Computed values

Formula	Symmetry	Case	Theory	Work function [eV]
LaCo2Si2 (001)	P2_1/c	no spin	r2SCAN	2.78
Sc2TaS6 (11-23)	R-3	-	vdW-DF-cx	6.22
BeW2N4 (0001)	R-3m	-	r²SCAN+rVV10	7.10
Y4Pt9Al24 (001)	P-1	-	r2SCAN	4.43
Zr2Al5Ge (001)	Cmmm	-	PBEsol	3.99
Al5GeP4	R3m	(11-20) surface	PBEsol	4.52
Y2OsIr3 (11-23)	R-3m	-	r2SCAN	3.95
LiTa3Ru4 (105)	I4/mmm	-	r2SCAN	3.78
Ni2In3 (10-10)	P-3m1	no spin	r2SCAN	4.35
HoPd2Ge (210)	Pnma	-	r2SCAN	3.91
TiVB3	Cmcm	(151) surface	PBEsol	4.29
CsSr3Zn3Si20	P42/mmc	(110) surface	r2SCAN	3.42
HfRh (211)	Pm-3m	-	r2SCAN	3.80
Ge7SbTe6 (0001)	R-3	-	r²SCAN+rVV10	4.80
Ba2HfTaO6 (0001)	P-3m1	-	r2SCAN	2.33
LuNi4Sn (100)	F-43m	no spin	r2SCAN	3.51
ThB2 (11-22)	P6/mmm	-	r2SCAN	2.71
TaGa2Al (111)	P4/mmm	-	r2SCAN	4.35
D019 YAl3 (10-10)	P6_3/mmc	-	r2SCAN	3.31
B20 PtGa (201)	-	-	r2SCAN	4.80
Ta2Ir2GaAs (110)	I-42d	-	r2SCAN	4.41
Hf4O5	I4/m	(321) surface	r2SCAN	3.97
LiTa4Os5 (110)	C2/m	-	r2SCAN	4.26
LaY2S4 (0001)	R-3m	-	r²SCAN+rVV10	5.54
Mn3Ga4	C2/m	(11-3) surface	r2SCAN	4.47
TlInTeO6 (100)	Cmmm	-	r²SCAN+rVV10	7.58
Ta2FeOsAl2 (10-2)	P2_1/m	-	r2SCAN	4.54
Sc5Zr5N4	P-3m1	(10-12) surface	PBEsol	3.37
Hf3Ge (110)	P4_2/n	-	r2SCAN	3.51
ZrSn2	Fddd	(011) surface	r2SCAN	4.14
Zr2Ir (321)	I4/mcm	-	r2SCAN	3.65
1T-SiTe2 (10-11)	P-3m1	-	r²SCAN+D4	5.29